Simulation summary

monoclinic ZrO2 (P21/c), interstitial Zn, in the lowest form on its migration path | HSE06 (remark: a rival form or path lies close; not checked against measurements) | lowest principal value of the elastic dipole (positive if it expands the crystal) (charge +2, Fermi level at the valence band top): 0.6 eV | middle principal value of the elastic dipole (positive if it expands the crystal) (charge +2, Fermi level at the valence band top): 10.8 eV | highest principal value of the elastic dipole (positive if it expands the crystal) (charge +2, Fermi level at the valence band top): 16.9 eV
c-Si, V_Si–Ge_Si pair, ground-state configuration in each charge state | HSE06 (remark: the spin is unsure) | lowest principal value of the elastic dipole (positive if it expands the crystal) (charge 0): -19.5 eV | middle principal value of the elastic dipole (positive if it expands the crystal) (charge 0): -19.1 eV | highest principal value of the elastic dipole (positive if it expands the crystal) (charge 0): 1.2 eV
β-Ga2O3, point defect Te_O, ground-state configuration in each charge state | DD-r2SCAN (remark: not checked against measurements) | lowest principal value of the elastic dipole (positive if it expands the crystal) (charge 0): 25.3 eV | middle principal value of the elastic dipole (positive if it expands the crystal) (charge 0): 26.2 eV | highest principal value of the elastic dipole (positive if it expands the crystal) (charge 0): 36.5 eV
ZrHfO4 (No. 7), H_i–C_O pair, chemically ordered alloy, most stable configuration at every charge state | HSE06 (remark: not checked against measurements) | lowest principal value of the elastic dipole (positive if it expands the crystal) (charge -3, Fermi level at the valence band top): 5.4 eV | middle principal value of the elastic dipole (positive if it expands the crystal) (charge -3, Fermi level at the valence band top): 18.2 eV | highest principal value of the elastic dipole (positive if it expands the crystal) (charge -3, Fermi level at the valence band top): 24.5 eV
sinoite (Si2N2O), V_Si–V_N pair, ground-state configuration in each charge state | DD-r2SCAN (remark: the supercell may bias an open shell's anisotropy; not checked against measurements) | lowest principal value of the elastic dipole (positive if it expands the crystal) (charge +1, Fermi level at the valence band top): -45.4 eV | middle principal value of the elastic dipole (positive if it expands the crystal) (charge +1, Fermi level at the valence band top): -6.8 eV | highest principal value of the elastic dipole (positive if it expands the crystal) (charge +1, Fermi level at the valence band top): 3.8 eV
m-HfO2, N_i–Si_Hf pair, ground-state configuration in each charge state | HSE06 (remark: the supercell may bias an open shell's anisotropy; not checked against measurements) | lowest principal value of the elastic dipole (positive if it expands the crystal) (charge +2, Fermi level at the valence band top): -2.3 eV | middle principal value of the elastic dipole (positive if it expands the crystal) (charge +2, Fermi level at the valence band top): 11.0 eV | highest principal value of the elastic dipole (positive if it expands the crystal) (charge +2, Fermi level at the valence band top): 18.8 eV
wurtzite AlN (P63mc), Be on Al's site, in its lowest form at each charge | DD-r2SCAN (remark: not checked against measurements) | lowest principal value of the elastic dipole (positive if it expands the crystal) (charge 0): -3.5 eV | middle principal value of the elastic dipole (positive if it expands the crystal) (charge 0): -3.5 eV | highest principal value of the elastic dipole (positive if it expands the crystal) (charge 0): -0.3 eV
β-Si3N4 (P63/m), Mg on Si's site, in its lowest form at each charge | r²SCAN (remark: not checked against measurements) | lowest principal value of the elastic dipole (positive if it expands the crystal) (charge -2, Fermi level at the valence band top): 11.5 eV | middle principal value of the elastic dipole (positive if it expands the crystal) (charge -2, Fermi level at the valence band top): 17.7 eV | highest principal value of the elastic dipole (positive if it expands the crystal) (charge -2, Fermi level at the valence band top): 19.6 eV
α-Al2O3 (R-3c), Zr on Al's site, in its lowest form at each charge | HSE06 (remark: the supercell may bias an open shell's anisotropy; not checked against measurements) | lowest principal value of the elastic dipole (positive if it expands the crystal) (charge -1, Fermi level at the valence band top): 14.5 eV | middle principal value of the elastic dipole (positive if it expands the crystal) (charge -1, Fermi level at the valence band top): 28.3 eV | highest principal value of the elastic dipole (positive if it expands the crystal) (charge -1, Fermi level at the valence band top): 28.3 eV
rutile GeO2, H_i–V_Ge pair, ground-state configuration in each charge state | DD-r2SCAN (remark: the supercell may bias an open shell's anisotropy; not checked against measurements) | lowest principal value of the elastic dipole (positive if it expands the crystal) (charge -2, Fermi level at the valence band top): 0.6 eV | middle principal value of the elastic dipole (positive if it expands the crystal) (charge -2, Fermi level at the valence band top): 9.9 eV | highest principal value of the elastic dipole (positive if it expands the crystal) (charge -2, Fermi level at the valence band top): 14.6 eV
MnP-type NiSi, V_Ni–Cr_Ni pair, lowest-energy structure on the migration pathway | RPBE (remark: a rival form or path lies close; not checked against measurements) | lowest principal value of the elastic dipole (positive if it expands the crystal): -5.9 eV | middle principal value of the elastic dipole (positive if it expands the crystal): -2.3 eV | highest principal value of the elastic dipole (positive if it expands the crystal): 1.2 eV
4H-SiC, point defect Se_C, ground-state configuration in each charge state | DD-r2SCAN (remark: not checked against measurements) | lowest principal value of the elastic dipole (positive if it expands the crystal) (charge 0): 19.7 eV | middle principal value of the elastic dipole (positive if it expands the crystal) (charge 0): 20.4 eV | highest principal value of the elastic dipole (positive if it expands the crystal) (charge 0): 24.9 eV
α-quartz SiO2, point defect Br_O, ground-state configuration in each charge state | r²SCAN (remark: not checked against measurements) | lowest principal value of the elastic dipole (positive if it expands the crystal) (charge +1, Fermi level at the valence band top): 1.8 eV | middle principal value of the elastic dipole (positive if it expands the crystal) (charge +1, Fermi level at the valence band top): 3.8 eV | highest principal value of the elastic dipole (positive if it expands the crystal) (charge +1, Fermi level at the valence band top): 10.5 eV
ZnGaInO4 (No. 10), F_i–Hf_In pair, cation-ordered structure, lowest-energy configuration for each charge state | r²SCAN (remark: not checked against measurements) | lowest principal value of the elastic dipole (positive if it expands the crystal) (charge 0): -0.1 eV | middle principal value of the elastic dipole (positive if it expands the crystal) (charge 0): 4.7 eV | highest principal value of the elastic dipole (positive if it expands the crystal) (charge 0): 5.6 eV
anatase TiO2 (No. 141), point defect Cr_Ti, ground-state configuration in each charge state | r²SCAN (remark: the supercell may bias an open shell's anisotropy; not checked against measurements) | lowest principal value of the elastic dipole (positive if it expands the crystal) (charge 0): -5.0 eV | middle principal value of the elastic dipole (positive if it expands the crystal) (charge 0): -2.9 eV | highest principal value of the elastic dipole (positive if it expands the crystal) (charge 0): 0.7 eV
hexagonal GaN, point defect Co_Ga, ground-state configuration in each charge state | r²SCAN (remark: not checked against measurements) | lowest principal value of the elastic dipole (positive if it expands the crystal) (charge -1, Fermi level at the valence band top): 0.7 eV | middle principal value of the elastic dipole (positive if it expands the crystal) (charge -1, Fermi level at the valence band top): 0.7 eV | highest principal value of the elastic dipole (positive if it expands the crystal) (charge -1, Fermi level at the valence band top): 3.7 eV
BN (F-43m), Si on B's site next to interstitial H, in its lowest form at each charge | HSE06 (remark: the pair may not be bound; not checked against measurements) | lowest principal value of the elastic dipole (positive if it expands the crystal) (charge +2, Fermi level at the valence band top): 21.9 eV | middle principal value of the elastic dipole (positive if it expands the crystal) (charge +2, Fermi level at the valence band top): 23.1 eV | highest principal value of the elastic dipole (positive if it expands the crystal) (charge +2, Fermi level at the valence band top): 42.1 eV
zinc-blende GaP (No. 216), V_Ga–O_P pair, ground-state configuration in each charge state | DD-r2SCAN (remark: not checked against measurements) | lowest principal value of the elastic dipole (positive if it expands the crystal) (charge -2, Fermi level at the valence band top): -16.1 eV | middle principal value of the elastic dipole (positive if it expands the crystal) (charge -2, Fermi level at the valence band top): -16.1 eV | highest principal value of the elastic dipole (positive if it expands the crystal) (charge -2, Fermi level at the valence band top): -8.6 eV
ZrSiO4 (No. 141), V_O–V_O pair, ground-state configuration in each charge state | HSE06 (remark: not checked against measurements) | lowest principal value of the elastic dipole (positive if it expands the crystal) (charge +4, Fermi level at the valence band top): 1.5 eV | middle principal value of the elastic dipole (positive if it expands the crystal) (charge +4, Fermi level at the valence band top): 6.2 eV | highest principal value of the elastic dipole (positive if it expands the crystal) (charge +4, Fermi level at the valence band top): 15.1 eV
A-type La2O3, V_La–Zr_La pair, lowest-energy structure on the migration pathway | r²SCAN (remark: a rival form or path lies close; not checked against measurements) | lowest principal value of the elastic dipole (positive if it expands the crystal) (charge -2, Fermi level at the valence band top): -5.2 eV | middle principal value of the elastic dipole (positive if it expands the crystal) (charge -2, Fermi level at the valence band top): -1.5 eV | highest principal value of the elastic dipole (positive if it expands the crystal) (charge -2, Fermi level at the valence band top): 2.4 eV
B1 MgO, V_O–C_O pair, lowest-energy structure on the migration pathway | HSE06 (remark: the supercell may bias an open shell's anisotropy; not checked against measurements) | lowest principal value of the elastic dipole (positive if it expands the crystal) (charge 0): 7.8 eV | middle principal value of the elastic dipole (positive if it expands the crystal) (charge 0): 8.3 eV | highest principal value of the elastic dipole (positive if it expands the crystal) (charge 0): 14.4 eV
cubic In2O3, V_O–C_O pair, ground-state configuration in each charge state | r²SCAN (remark: not checked against measurements) | lowest principal value of the elastic dipole (positive if it expands the crystal) (charge 0): 5.8 eV | middle principal value of the elastic dipole (positive if it expands the crystal) (charge 0): 9.8 eV | highest principal value of the elastic dipole (positive if it expands the crystal) (charge 0): 11.5 eV
cubic diamond (C), O_C–O_C pair, ground-state configuration in each charge state | HSE06 | lowest principal value of the elastic dipole (positive if it expands the crystal) (charge +2, Fermi level at the valence band top): -2.2 eV | middle principal value of the elastic dipole (positive if it expands the crystal) (charge +2, Fermi level at the valence band top): -2.2 eV | highest principal value of the elastic dipole (positive if it expands the crystal) (charge +2, Fermi level at the valence band top): 27.8 eV
zinc-blende GaAs, V_As–N_As pair, lowest-energy structure on the migration pathway | HSE06 (remark: a rival form or path lies close; the same calculation in r2SCAN missed its lab check) | lowest principal value of the elastic dipole (positive if it expands the crystal) (charge +1, Fermi level at the valence band top): -24.6 eV | middle principal value of the elastic dipole (positive if it expands the crystal) (charge +1, Fermi level at the valence band top): -14.7 eV | highest principal value of the elastic dipole (positive if it expands the crystal) (charge +1, Fermi level at the valence band top): -9.5 eV
CuAu-I ordered GaInAs2, point defect V_As, chemically ordered alloy, most stable configuration at every charge state | r²SCAN (remark: not checked against measurements) | lowest principal value of the elastic dipole (positive if it expands the crystal) (charge +1, Fermi level at the valence band top): -10.2 eV | middle principal value of the elastic dipole (positive if it expands the crystal) (charge +1, Fermi level at the valence band top): -3.8 eV | highest principal value of the elastic dipole (positive if it expands the crystal) (charge +1, Fermi level at the valence band top): 3.6 eV
theta-CuAl2 (I4/mcm), Zr on Cu's site | r²SCAN (remark: not checked against measurements) | lowest principal value of the elastic dipole (positive if it expands the crystal): 3.3 eV | middle principal value of the elastic dipole (positive if it expands the crystal): 14.2 eV | highest principal value of the elastic dipole (positive if it expands the crystal): 25.3 eV
cubic Y2O3 (No. 206), V_O–N_O pair, ground-state configuration in each charge state | DD-r2SCAN (remark: not checked against measurements) | lowest principal value of the elastic dipole (positive if it expands the crystal) (charge +1, Fermi level at the valence band top): -0.7 eV | middle principal value of the elastic dipole (positive if it expands the crystal) (charge +1, Fermi level at the valence band top): 5.7 eV | highest principal value of the elastic dipole (positive if it expands the crystal) (charge +1, Fermi level at the valence band top): 7.1 eV
C54 TiSi2, vanadium on the titanium site | PBEsol (remark: not checked against measurements) | lowest principal value of the elastic dipole (positive if it expands the crystal): -4.9 eV | middle principal value of the elastic dipole (positive if it expands the crystal): -4.2 eV | highest principal value of the elastic dipole (positive if it expands the crystal): -3.7 eV
wurtzite ZnO (P63mc), Mg on Zn's site, in its lowest form at each charge | r²SCAN (remark: not checked against measurements) | lowest principal value of the elastic dipole (positive if it expands the crystal) (charge 0): -0.3 eV | middle principal value of the elastic dipole (positive if it expands the crystal) (charge 0): 0.1 eV | highest principal value of the elastic dipole (positive if it expands the crystal) (charge 0): 0.1 eV
cubic ZrN, V_N–C_N pair, lowest-energy structure on the migration pathway | PBEsol (remark: a rival form or path lies close; not checked against measurements) | lowest principal value of the elastic dipole (positive if it expands the crystal): 3.6 eV | middle principal value of the elastic dipole (positive if it expands the crystal): 3.6 eV | highest principal value of the elastic dipole (positive if it expands the crystal): 3.7 eV
fluorite-type CoSi2, point defect Hf_Co | r²SCAN (remark: not checked against measurements) | lowest principal value of the elastic dipole (positive if it expands the crystal): 6.8 eV | middle principal value of the elastic dipole (positive if it expands the crystal): 26.9 eV | highest principal value of the elastic dipole (positive if it expands the crystal): 26.9 eV
alpha-Ge, O_i–As_Ge pair, ground-state configuration in each charge state | HSE06 | lowest principal value of the elastic dipole (positive if it expands the crystal) (charge +1, Fermi level at the valence band top): 2.8 eV | middle principal value of the elastic dipole (positive if it expands the crystal) (charge +1, Fermi level at the valence band top): 3.5 eV | highest principal value of the elastic dipole (positive if it expands the crystal) (charge +1, Fermi level at the valence band top): 14.6 eV